Compound & Symmetry & Method & Magnetic moment per atom [μ_B/atom] \\
\hline
Ce2Au2ZnGe & Pmc21 & DFT-r2SCAN & 0.36 \\
Lu$_2$O$_3$ & R$\bar{3}$c & DFT-r2SCAN & 0.00 \\
Pb$_2$CsF$_5$ & I$\bar{4}$m2 & PBE0 & 0.00 \\
KNbO3 & P4mm & DFT-r2SCAN & 0.00 \\